First-principles data

At the r2SCAN meta-GGA level, W4V8Hf7PtO48 (space group P1, triclinic) shows a calculated density of 4.77 g/cm³, a signed distance to the hull of all other phases (positive above) of 23 meV/atom and a cohesive energy Ec of 6.53 eV/atom. According to r2SCAN+rVV10, Sc3IrS6 (space group Fdd2) has a calculated density of 4.34 g/cm³, a signed distance to the hull of all other phases (positive above) of 79 meV/atom and a cohesive energy Ec of 5.58 eV/atom.